DFT results

Task: estimate the transition-state theory on ωB97M-V//r2SCAN+rVV10 result for the reaction MeSO3H → O3SMe* + H* (by O-H scission, opening one of the surface's Si-O bonds; MeSO3H = methanesulfonic acid) on methylated a-SiO2 (SiOCH model) with 2.8 Si-CH3 and 1.4 OH per nm² (1.45 nm² surface unit cell, gas-phase pressure of 10 Pa) (remark: r2SCAN+rVV10 missed its lab check on sticking probabilities; one patch of a glass that a learned potential made; the slab may have a lower form; with estimated vibrations).
Answer: decadic logarithm of the rate coefficient in s⁻¹ for reaction out of the adsorbed state at 250 °C -2.0